First-principles data

Formula; Space group; Case; Method; Remark; Result
Ba5Nb2O9(O2); C2; -; r²SCAN; -; mean atomic volume 15.7 Å³/atom
NaRhO2; Fd-3m; gap: G0W0, wavelength: 589, thickness: 500; an independent-particle absorption spectrum (r2SCAN, shifted to G0W0's gap); -; "computed offset of the absorption edge above Eg 0.12 eV; spread of the absorption onset energy E_onset between polarisations 0.00 eV; absorption coefficient at 589 nm 0.00 per μm; photovoltaic efficiency limit for an absorber thickness of 500 nm 3.1 %; RI at 589 nm 2.48; birefringence (λ = 589 nm) 0.000"
NdNbB2S; P3m1; -; PBE; -; "shear elastic modulus 106 GPa; Young's modulus 259 GPa"
BaLaCo2O6; P4/nmm, #129; -; r²SCAN; -; mean atomic volume 11.7 Å³/atom
MoTc2Al2Ge4; I4mm, #107; -; r²SCAN; -; "crystal density 8.13 g/cm³; energy above the lowest-energy combination of other phases 35 meV atom⁻¹; cohesive energy 4.86 eV atom⁻¹; D(EF) 0.08 per eV per atom"
SrGa2N2; R-3m, #166; -; r²SCAN; -; formation enthalpy -0.58 eV atom⁻¹
LiBPO4F; Cc; -; HSE06; -; computed minimum direct band gap 8.37 eV
SrGe(BO3)2; R-3, #148; -; PBE; -; mean atomic volume 11.2 Å³/atom
La2CdGeO6; R-3, #148; -; r²SCAN; -; "crystal density 7.12 g/cm³; energy above the lowest-energy combination of other phases 52 meV atom⁻¹; cohesive energy 5.68 eV atom⁻¹"
Ag3FeCl6; P21/c, #14; -; r2SCAN+rVV10; -; formation enthalpy -0.85 eV atom⁻¹
Li7Ni2Cl11; C2/m, #12; -; r2SCAN+U; the magnetic order is undecided; "maximum magnetic moment on an individual atom 1.68 μ_B; saturation magnetization 0.12 T; energy by which FM order is favored over the best competing order 0.0 meV per magnetic atom"
CuScS2; P3m1, #156; -; HSE06; -; formation enthalpy -1.49 eV atom⁻¹
Fe2RhIr; Fm-3m, #225; -; r²SCAN; -; "crystal density 12.71 g/cm³; energy above the lowest-energy combination of other phases 4 meV atom⁻¹; cohesive energy 5.69 eV atom⁻¹; D(EF) 0.28 per eV per atom"
CuPS; Pnma, #62; -; r²SCAN; -; formation enthalpy -0.30 eV atom⁻¹
CsPt2S3; R-3m, #166; -; HSE06; -; computed band-gap energy 2.18 eV
Ni3Sb4O6F6; I-43m, #217; -; r²SCAN; -; net magnetic moment μ 0.00 μB/atom
K3NaPd2Te4; Pmm2, #25; -; r²SCAN; -; net magnetic moment μ 0.00 μB/atom
ScVB4; P6/mmm, #191; -; r²SCAN; -; formation enthalpy -0.88 eV atom⁻¹
Lu2O2Se; P-3m1, #164; -; HSE06; -; net magnetic moment μ 0.00 μB/atom
Sc3Fe4AlGe; I212121, #24; -; r²SCAN; -; "crystal density 5.45 g/cm³; energy above the lowest-energy combination of other phases 72 meV atom⁻¹; cohesive energy 4.60 eV atom⁻¹; D(EF) 0.48 per eV per atom"
dolomite-type MgCd(CO3)2; R-3, #148; -; HSE06; -; net magnetic moment μ 0.00 μB/atom
Mg3CdS4; Pmmm, #47; -; r2SCAN+rVV10; -; "crystal density 3.57 g/cm³; energy above the lowest-energy combination of other phases 28 meV atom⁻¹; cohesive energy 3.83 eV atom⁻¹"
AgAuI4; P2/c; -; PBE; -; mean atomic volume 43.6 Å³/atom
CeIr2Si2; I4/mmm, #139; -; PBE; -; B0 167 GPa